Simulation summary

Task: estimate the r2SCAN result for Mn₃Mg₂O₈ (C2/m).
Answer: formation energy -2.35 eV per atom

Task: estimate the r2SCAN result for a neutral O vacancy in Sr3LaCr2Mo2O12 (Pm) (O-rich).
Answer: formation energy 5.31 eV

Q: What does r2SCAN give for Tb2Ir2Sn (C2/c)?
A: The volume is 21.6 Å³ per atom.

Task: estimate the r2SCAN result for Zn₂GeS₄ (101) (I4̄2m).
Answer: ionization potential 6.54 eV

Q: What does r2SCAN give for Mn₇YO₁₂ (Im3̄)?
A: The volume is 10.1 Å³ per atom.

Q: What does r2SCAN give for Ga₂MgSiN₄ (I4̄2m)?
A: The calculated least direct gap is 3.53 eV.

Task: estimate the the study of adsorption in HSE06+D4 (starting from r2SCAN's structures) result for the (001) surface of K2Au3 (Immm).
Answer: adsorption energy of H by HSE06+D4 0.16 eV

Task: estimate the r2SCAN result for ScK₅O₄ (Pmmn).
Answer: density 2.44 g/cm³, energy above competing phases 14 meV/atom and cohesive energy 3.89 eV/atom